At the r²SCAN level, the (100) face of orthorhombic magnesium metavanadate (MgV2O6) [Amm2, orthorhombic] (outermost layer half a plane of VO, subsurface 2 O, from the bulk band edges) shows an electron affinity of 6.03 eV.

According to HSE, the (133) face of orthorhombic selenium monosulfide (SeS) [Fddd, orthorhombic] (outermost layer SeS, subsurface SeS and SeS, from the bulk band edges) has an electron affinity of 3.63 eV.

At the HSE level, the (110) surface of NaY(PO4)F [C2/m] (ending in F over O, from the bulk band edges) shows an electron affinity of 0.42 eV.

At the r²SCAN+U level, the (101) surface of Ba2MnTaO6 [I4/mmm] (ending in half a plane of Mn over BaO2, from the bulk band edges) shows an electron affinity of 2.80 eV.

According to r²SCAN, orthorhombic BaCaSn2O6 (100) [Pmn21, orthorhombic] (outermost layer O, subsurface O and 2 Sn, from the bulk band edges) has an electron affinity of 3.86 eV.

At the r²SCAN+rVV10 level, tetragonal Mg2SnSiAs4 (001) [I-4, tetragonal] (outermost layer half a plane of As, subsurface MgSn, from the bulk band edges) shows an electron affinity of 3.86 eV.

At the r²SCAN+rVV10 level, monoclinic C8H8Br2CoN2S2 (11-1) [C2/c, monoclinic] (outermost layer H, subsurface H and C, from the bulk band edges) shows an electron affinity of 4.35 eV.

At the r²SCAN level, the (10-11) surface of Ba2MgB6O12 [R-3] (ending in O over O and 2 B, from the bulk band edges) shows an electron affinity of 0.93 eV.

According to r²SCAN+rVV10, monoclinic GeSb4S7 (001) [P21/m, monoclinic] (outermost layer S, subsurface Sb, from the bulk band edges) has an electron affinity of 4.34 eV.

At the r²SCAN level, tetragonal Nb2Ir2InSb (001) [I-42d, tetragonal] (outermost layer Nb2InSb, subsurface 2 Ir, from the bulk band edges) shows an electron affinity of 3.87 eV.

According to r²SCAN+rVV10, the (110) surface of SrGaAlTe4 [P4/nbm] (ending in half a plane of Sr over Te, from the bulk band edges) has an electron affinity of 2.98 eV.

According to HSE, orthorhombic Sr3P4 (100) [Fdd2, orthorhombic] (outermost layer P, subsurface P and 3 Sr, from the bulk band edges) has an electron affinity of 2.37 eV.

According to r²SCAN, the (01-12) surface of CaGa2As2 [R-3m] (ending in half a plane of Ca over Ga, from the bulk band edges) has an electron affinity of 2.19 eV.

At the HSE level, monoclinic Ba2FeO4 (011) [P21/c, monoclinic] (outermost layer O, subsurface BaO2, from the bulk band edges) shows an electron affinity of 2.65 eV.

At the r²SCAN level, monoclinic YCuSe2 (001) [C2/m, monoclinic] (outermost layer Se, subsurface Y, from the bulk band edges) shows an electron affinity of 3.23 eV.

According to HSE, the (110) face of orthorhombic phosphorus pentoxide (P2O5) [Fdd2, orthorhombic] (outermost layer O, subsurface O and P, from the bulk band edges) has an electron affinity of 4.23 eV.

According to r²SCAN, monoclinic AgAlSeS (11-1) [Cc, monoclinic] (outermost layer Ag, subsurface S, from the bulk band edges) has an electron affinity of 3.83 eV.

At the r²SCAN level, orthorhombic Na2ZnS2 (010) [Ibam, orthorhombic] (outermost layer Na, subsurface S, from the bulk band edges) shows an electron affinity of 1.86 eV.

At the r²SCAN+U level, rhombohedral CoMoF6 (0001) [R-3, rhombohedral] (outermost layer Co, subsurface 3 F, from the bulk band edges) shows an electron affinity of 7.01 eV.

At the r²SCAN level, the (010) surface of Ag3SnP7 [P21/m] (ending in Ag over 2 P, from the bulk band edges) shows an electron affinity of 4.34 eV.

According to r²SCAN+rVV10, rhombohedral RbCeTe2 (10-11) [R-3m, rhombohedral] (outermost layer half a plane of Rb, subsurface Te, from the bulk band edges) has an electron affinity of 2.66 eV.

At the r²SCAN+U level, the (100) face of tetragonal nickel gallate (NiGa2O4) [P4122, tetragonal] (outermost layer half a plane of O, subsurface half a plane of Ga2O2 and NiGa3O4, from the bulk band edges) shows an electron affinity of 4.59 eV.

At the HSE level, orthorhombic BaAu2SnS4 (011) [C2221, orthorhombic] (outermost layer AuS2, subsurface 2 S, from the bulk band edges) shows an electron affinity of 4.24 eV.

According to HSE, triclinic Gd3NbO7 (010) [P-1, triclinic] (outermost layer half a plane of O, subsurface 2 O, O, Gd2Nb2, O, 2 O, 2 O and 2 O, from the bulk band edges) has an electron affinity of 3.02 eV.

At the r²SCAN level, orthorhombic CdZn3O4 (100) [Pmn21, orthorhombic] (outermost layer O, subsurface 2 Zn, from the bulk band edges) shows an electron affinity of 5.63 eV.

At the r²SCAN+rVV10 level, the (010) surface of Ba3TaAs3O [Pnma] (ending in Ba over As, from the bulk band edges) shows an electron affinity of 2.03 eV.

At the r²SCAN level, the (01-12) face of alarsite (aluminum arsenate) (outermost layer O, subsurface O, from the bulk band edges) shows an electron affinity of 3.49 eV.

According to r²SCAN, the (100) surface of pyrite-type SnO2 [Pa-3] (ending in O over Sn, from the bulk band edges) has an electron affinity of 6.69 eV. When SnO2 (P42/mnm) is measured, the electron affinity is 4.3 eV.

At the HSE level, the (101) surface of MgAl2SiN4 [I-42m] (ending in half a plane of Mg over N, from the bulk band edges) shows an electron affinity of 1.74 eV.

According to r²SCAN+U, triclinic Y2V2O7 (010) [P-1, triclinic] (outermost layer O, subsurface O and YV, from the bulk band edges) has an electron affinity of 3.13 eV.

At the r²SCAN+rVV10 level, orthorhombic antimony selenide (101) [Pnma, orthorhombic] (outermost layer Se, subsurface Se, from the bulk band edges) shows an electron affinity of 4.65 eV. As measured, Sb2Se3 (Pnma) has an electron affinity of 4.15 eV.

At the r²SCAN+U level, triclinic CaCrP2O7 (101) [P-1, triclinic] (outermost layer half a plane of O, subsurface Cr, from the bulk band edges) shows an electron affinity of 3.02 eV.